Calculated properties

Crystal  Symmetry  System  Method  Result
Ga<sub>3</sub>InP<sub>3</sub>As  Amm2  uniaxial strain ε = +0.5% along [001]  hybrid DFT (HSE06)  longest distance from As to its first shell of neighbours 2.487 Å; mean transverse strain -0.156 %
Al<sub>2</sub>In<sub>2</sub>CaBaTe<sub>8</sub>  P422  -  r2SCAN+D4  static permittivity 12.0
Rh-Ni-Zn compound RhNiZn<sub>2</sub>  P4/mmm  -  hybrid DFT (HSE06)  elastic constant C13 143.4 GPa; elastic constant C33 225.1 GPa; elastic constant C44 112.3 GPa; Poisson's ratio (Hill average) 0.303; longitudinal speed of sound in a polycrystal 5.338 km/s; transverse speed of sound in a polycrystal 2.838 km/s
Ba-Ag-Cu compound Ba<sub>2</sub>AgCu  R3m  biaxially strained by -3% in the (11-20) plane  MACE-MPA-0 (machine-learned potential)  lowest optical phonon at the zone centre (negative if imaginary) 50.79 cm⁻¹
MgSiO3  C2/m  +0.8% biaxial strain in the (001) plane  DFT (r2SCAN)  energy relative to the unstrained cell 1.066 meV/atom; mean in-plane stress, positive in tension 2.544 GPa
MgCuAgSiSe4  I-4  -  HISS  computed band gap 2.40 eV
silver bismuth fluoride AgBiF<sub>4</sub>  P4/mmm  -  hybrid DFT (HSE06)  computed smallest direct gap 3.860 eV
MgGa2SnN4  I-42m  -  DFT (r2SCAN)  computed band gap 1.64 eV